{"compound": "α-cristobalite SiO2(101) at a hydroxyl coverage of 4.9 nm⁻² (one OH per silanol Si)", "system": "reaction O-Al(iBu)2* + H2O → O-Al(iBu)(OH)* + isobutane (co-reactant's ligand exchange; following O-H* + Al(iBu)3 → O-Al(iBu)2* + isobutane; the grafted Al is bonded to one O and one OH of the surface), A_cell = 1.63 nm²", "method": "transition-state theory on r2SCAN+rVV10", "remark": "this method missed its lab check on barriers", "log10 of the rate of crossing the barrier in s⁻¹ (from the gas at 1 Torr, per free site, 400 °C)": 4.7, "log10 of the rate constant of crossing the barrier in s⁻¹ (from the adsorbed state, 100 °C)": 5.9, "log10 of the rate constant of crossing the barrier in s⁻¹ (from the adsorbed state, 200 °C)": 7.3, "log10 of the rate constant of crossing the barrier in s⁻¹ (from the adsorbed state, 300 °C)": 8.1, "log10 of the rate constant of crossing the barrier in s⁻¹ (from the adsorbed state, 400 °C)": 8.7}
{"compound": "Si(100)(2×1) with two H atoms per dimer (one on each Si)", "system": "etch step H2O2(g) → H2O (near the surface, with no covalent bond to it) + O (on a further Si and a further Si), with the surface's Si-Si parted (the first reaction of H2O2 near the Si-Si dimer bond of (*Si)2(*SiH)SiH; biaxially strained by -2%), A_cell = 1.14 nm²", "method": "transition-state theory on RPBE//r2SCAN+rVV10", "remark": "r2SCAN+rVV10 missed its lab check on barriers; another bond may react more easily", "log10 of the rate of crossing the barrier in s⁻¹ (from the gas at 1 Torr, per free site, 25 °C)": -12.2, "log10 of the rate of crossing the barrier in s⁻¹ (from the gas at 1 Torr, per free site, 250 °C)": -6.1, "log10 of the rate of crossing the barrier in s⁻¹ (from the gas at 1 Torr, per free site, 600 °C)": -2.6}
{"compound": "H/Ge(110) at a coverage of one H on every top-layer Ge atom", "system": "etch step Cl2(g) → Cl (on a further Ge) + Cl (on the site's own Ge and its neighbour Ge), with the surface's Ge-Ge and Ge-Ge (the named bond) parted (the first reaction of Cl2 near the Ge-Ge chain bond of (*Ge)(*GeH)2GeCl), A_cell = 1.36 nm²", "method": "transition-state theory on HSE06-D3(BJ)//r2SCAN+rVV10", "remark": "r2SCAN+rVV10 missed its lab check on barriers; another bond may react more easily", "log10 of the rate of crossing the barrier in s⁻¹ (from the gas at 1 Torr, per free site, 25 °C)": -7.7, "log10 of the rate of crossing the barrier in s⁻¹ (from the gas at 1 Torr, per free site, 250 °C)": -3.2, "log10 of the rate of crossing the barrier in s⁻¹ (from the gas at 1 Torr, per free site, 600 °C)": -0.6, "log10 of the rate constant of crossing the barrier in s⁻¹ (from the adsorbed state, 25 °C)": -1.7, "log10 of the rate constant of crossing the barrier in s⁻¹ (from the adsorbed state, 250 °C)": 4.4, "log10 of the rate constant of crossing the barrier in s⁻¹ (from the adsorbed state, 600 °C)": 7.6}
{"compound": "β-Si3N4(0001) with respective NH2 and NH surface densities of 6.0 and 6.0 nm⁻²", "system": "reaction N-Zr(NH2)2(NMe2)* + NH3 → N-Zr(NH2)3* + HNMe2 (co-reactant's ligand exchange; following N-H* + Zr(NMe2)4 → N-Zr(NMe2)3* + HNMe2 and then N-Zr(NMe2)3* + NH3 → N-Zr(NH2)(NMe2)2* + HNMe2 and then N-Zr(NH2)(NMe2)2* + NH3 → N-Zr(NH2)2(NMe2)* + HNMe2; the grafted Zr is bonded to one N, one NH and one NH2 of the surface), A_cell = 1.50 nm²", "method": "transition-state theory on RPBE//r2SCAN+rVV10", "remark": "r2SCAN+rVV10 missed its lab check on barriers", "log10 of the rate of crossing the barrier in s⁻¹ (from the gas at 1 Torr, per free site, 100 °C)": -7.6, "log10 of the rate of crossing the barrier in s⁻¹ (from the gas at 1 Torr, per free site, 200 °C)": -5.6, "log10 of the rate of crossing the barrier in s⁻¹ (from the gas at 1 Torr, per free site, 300 °C)": -4.2, "log10 of the rate of crossing the barrier in s⁻¹ (from the gas at 1 Torr, per free site, 400 °C)": -3.3, "log10 of the rate constant of crossing the barrier in s⁻¹ (from the adsorbed state, 100 °C)": -1.1, "log10 of the rate constant of crossing the barrier in s⁻¹ (from the adsorbed state, 200 °C)": 1.8}